ordered Hf0.5Zr0.5O2 in No. 7, (V(O)–Y(Zr)) defect complex, polar orthorhombic phase, Hf and Zr in alternate (001) planes, charge 0, spin 1/2, on the O site with 1 Hf and 2 Zr at a mean 2.11 Å, about C1 symmetry, nucleus: Zr with 6 O at 2.01 to 2.25 Å, 3.59 Å from the atom with the most spin by r2SCAN on HSE06 geometries => quadrupole coupling eQVzz/h of ⁹¹Zr -36.3 MHz, net spin on the atom (in its Voronoi cell) 0.179 electrons
p(2×1)-O/Mo(110) (0.5 ML, threefold hollow), intact adsorbed CF2, coverage 0.89 per nm² by r2SCAN on r2SCAN+rVV10 geometries => work function with the adsorbate 5.42 eV
gaseous SiCl(OH), name: chloro(hydroxo)silicon by G0W0@ωB97X-D3(BJ)//ωB97X-D3(BJ) (remark: not checked against measurements) => binding energy of occupied level 7 (counted from the highest, with levels of like energy grouped) 25.1 eV, binding energy of occupied level 8 (counted from the highest, with levels of like energy grouped) 32.2 eV
gaseous ZrCp(NH2)3, name: triamido(cyclopentadienyl)zirconium by G0W0@ωB97X-D3(BJ)//ωB97X-D3(BJ) (remark: not checked against measurements) => binding energy of occupied level 7 (counted from the highest, with levels of like energy grouped) 13.4 eV, binding energy of occupied level 8 (counted from the highest, with levels of like energy grouped) 13.8 eV, binding energy of occupied level 9 (counted from the highest, with levels of like energy grouped) 15.4 eV, binding energy of occupied level 10 (counted from the highest, with levels of like energy grouped) 17.6 eV, binding energy of occupied level 11 (counted from the highest, with levels of like energy grouped) 18.0 eV, binding energy of occupied level 12 (counted from the highest, with levels of like energy grouped) 22.5 eV
β-Si3N4 (0001) surface without adsorbates, C atom (in C2H5; bonded to 3 H and C; one of 2 alike) of reacted GaEt3 (split into C2H5Ga (on N) and 2 × C2H5 (on Si)), coverage 0.67 per nm² by r2SCAN ΔSCF on r2SCAN+rVV10 geometries (remark: not checked against measurements; the surface is metastable, as it has a lower form; other products may be lower) => core-level C 1s binding-energy shift (relative to C bonded to 3 H and C in gaseous GaEt3) -0.19 eV, initial-state part of the C 1s shift (relative to C bonded to 3 H and C in gaseous GaEt3) 0.92 eV, final-state (screening) part of the C 1s shift (relative to C bonded to 3 H and C in gaseous GaEt3) -1.11 eV
the reaction Ru(EtCp)2* → Ru(cyclo[C(CH2CH3)CCHCHCH])(EtCp)* + H* on Ru(10-15) precovered with 5.9 CO per nm², 1.69 nm² cell by RPBE//rev-vdW-DF2 (remark: the barrier may be too low, as DFT didn't follow the whole path; any barrier to entering the layer is left out) => energy of the transition state relative to the gas-phase reactant 0.98 eV
gaseous CoCp(PF3), name: (cyclopentadienyl)(trifluorophosphine)cobalt by r2SCAN-D4//ωB97X-D3(BJ) (remark: not checked against measurements; a ground state's spin is unsure) => adiabatic ionization energy 7.40 eV
MgAl2O4 spinel in No. 227, Au(i) defect by r²SCAN (remark: the spin is unsure; a lower state may be missing) => local moment on the Au atom (charge +4, in its PAW sphere) 0.39 μB, local moment on the Au atom (charge +2, in its PAW sphere) 0.44 μB
clean c-TaN(100) with a distorted structure, C atom (bonded to H and 2 C, and to Ta of the surface; C-C 1.45 to 1.46 Å, C-surface Ta 2.36 Å; one of 2 alike) of intact adsorbed CoCp2, coverage 0.65 per nm² by r2SCAN ΔSCF on r2SCAN+rVV10 geometries (remark: its lab check passed, but had no case like this; the thin slab distorts; the surface is metastable, as it has a lower form; partly dissociated, with a bond stretched by over 18%; the slab is probably too thin, so it may be 0.4 eV off) => core-level C 1s binding energy (from the Fermi level, calibrated to one measured line) 284.07 eV
monoclinic HfO2, (N(i)–Zr(Hf)) defect complex, charge +2, spin 1/2, about C1 symmetry, nucleus: O with 3 Hf at 2.08 to 2.26 Å and 1 Zr at 2.20 Å, 2.42 Å from the atom with the most spin by HSE06 => principal ¹⁷O hyperfine value (smallest in size) -9.16 MHz, principal ¹⁷O hyperfine value (middle in size) -9.17 MHz, principal ¹⁷O hyperfine value (largest in size) -19.8 MHz, core-polarization part of the isotropic ¹⁷O hyperfine coupling 2.49 MHz
Mo3Si in Pm-3n, free-standing 1.12 nm thick (110) film, 13 atomic layers, both faces Si-terminated, 300 K, current along [001], by projection on atomic spheres by r²SCAN => share of the ballistic conductance (layer 7 from the top, Mo) 11.6 %
Er-substituted BaZrO3 perovskite (2 Er replacing Zr, 1 O vacancy, 8-f.u. cell), lowest arrangement found, stress-free, space group Pmm2, pseudocubic axes a ≤ b ≤ c by LDA (remark: not checked against measurements; the cell is polar, so this may be a frozen ferroelectric's response; includes local shifts around the defects) => ionic polarization from formal charges 2.4 μC/cm²
single Cr adatom at an A step (with a square microfacet) of Pt(111) by transition-state theory on r2SCAN+rVV10 with PBEsol's prefactor (remark: this method missed its lab check on barriers; the slab's magnetism may be an artefact; the prefactor is assumed, and may be tenfold off) => rate per path of descending the step by exchange (25 °C) 1.9e+06 s⁻¹, rate per path of descending the step by exchange (100 °C) 3.2e+07 s⁻¹, rate per path of descending the step by exchange (250 °C) 8.2e+08 s⁻¹, rate per path of descending the step by exchange (400 °C) 5e+09 s⁻¹
H_i defect in amorphous In-Mg oxide, cation ratio In:Mg = 5:1 by DD-PBE0 (remark: a learned potential made the glass; not checked against measurements) => standard deviation over samples of the transition level (+1/-1, between each charge's most stable site, counting only the hydride at -1) 0.10 eV
Ni2Al3 in P-3m1, In migration by the vacancy mechanism, starting from In on Ni's site and a vacancy of Ni, whose lowest pair has In moved to Al's site by PBEsol on r2SCAN geometries (remark: not checked against measurements; an upper bound; activation energies built on it missed their lab check) => migration barrier (within the (001) plane) 2.52 eV, upper bound on the migration barrier (in all three dimensions) 2.83 eV, top of the highest hop in which the guest moves (above the lowest guest-vacancy pair) 1.86 eV
solid V(C13H19)2 (C13H19 has SMILES C=C(C)[CH-]C1=CCC2CC1C2(C)C), molecular crystal, space group P212121, 8 formula units per primitive cell by r2SCAN+rVV10//rev-vdW-DF2 (remark: the same calculation in rev-vdW-DF2 missed its lab check on differences between like compounds) => static sublimation energy (no vibrations) 139.9 kJ/mol, sublimation enthalpy at 298 K (estimated as the static energy minus 2RT) 134.9 kJ/mol
α-quartz SiO2 in No. 154, (Li(i)–N(O)) defect complex, net spin 1 μB at charge +1 and 0 μB at charge 0 by HSE06 (remark: such energies were too low in their lab check) => vertical emission energy if radiative (electron capture at charge +1) 4.10 eV, vertical photoionization energy (electron release from charge 0) 6.81 eV, vertical emission energy if radiative (hole capture at charge 0) 1.01 eV, vertical photoionization energy (hole release from charge +1) 3.72 eV
the reaction TiCp2* → Ti(Cp)* + (Cp)* on Si/Ti-terminated Ti5Si3(0001) by harmonic transition-state theory on RPBE//rev-vdW-DF2 (remark: the program warned about an electronic state) => log10 of the forward rate constant in s⁻¹ (200 °C) 8.6, log10 of the forward rate constant in s⁻¹ (300 °C) 9.4, log10 of the forward rate constant in s⁻¹ (400 °C) 10.0, log10 of the backward rate constant in s⁻¹ (300 °C, per site at unit coverages) 2.5
Ta on Nb's site in amorphous NbN, mean over sites by r²SCAN (remark: not checked against measurements; a learned potential made the glass) => substitution energy (against bulk Ta and bulk Nb) 0.11 eV
non-crystalline InGaZnO4 formed by cooling at 3 kelvin per picosecond, In atom (bonded to 5 O at 2.06 to 2.27 Å), defect-free, quenched sample 6 by HSE06 on r2SCAN geometries (remark: such values missed their lab check, which had only other elements; a learned potential made the glass) => quadrupole coupling C_Q of ¹¹⁵In -244 MHz
ScF3(100) at its fivefold site, ligand transfer F* + GeCl4 → Cl* + GeFCl3, which hands Cl to a top Sc atom (originally bonded to 5 F), 1.62 nm² cell by r2SCAN+rVV10 => length of the new Cl-Sc bond in the product 2.66 Å
TaSi2 in No. 180, Os diffusion via vacancies, on Ta's site, paired with a vacancy of Ta by optB86b-vdW on r2SCAN geometries (remark: not checked against measurements; an upper bound; activation energies built on it missed their lab check) => migration barrier (in all three dimensions) 5.72 eV, top of the highest hop in which the guest moves (above the lowest guest-vacancy pair) 4.48 eV
bare (110)-oriented NiAl surface, ordered monolayer of the alcohol C8H18O (R-OH → RO* + ½ H2, R = octyl), 3.46 molecules per nm², 2 per cell by r2SCAN+rVV10 on rev-vdW-DF2 geometries (remark: not checked against measurements) => reaction energy per molecule (from the uncoated surface and the gas, negative if favourable) -1.44 eV, work function of the uncoated surface 4.86 eV
a shorted capacitor of polar (Pca21) ZrO2 (001) between Mo(110) electrodes, 8 cation planes thick, bcc Mo strained to fit the film, abrupt single-domain model, polarization counted from cubic fluorite, with 1/2 H added for each outermost cation at its top interface, at the top electrode by LDA on r2SCAN+rVV10 geometries (remark: the same calculation in r2SCAN+rVV10 missed its lab check; includes any change in the interface's bonding) => change in the electron barrier on polarization switching (pointing away from the electrode minus toward it) 0.21 eV